Simulation summary

Cu2Ga2STe3 (C2) | DFT-PBEsol | computed band gap E_g: 0.41 eV
FeSi (Pm-3m), +2% biaxial strain in the (110) plane | HSE12s | mean atomic volume: 10.0 Å³/atom
Y-Ag-Al compound Y2AgAl7 (P-4m2, tetragonal) | rev-vdW-DF2 | E_f: -0.32 eV atom⁻¹
Sr-Ca-Ag-Zn compound Sr5CaAg4Zn2 (C2/m, monoclinic) | r²SCAN+D4 | electronic DOS in a window of about ±0.4 eV centered on the Fermi energy: 0.724 states/eV per atom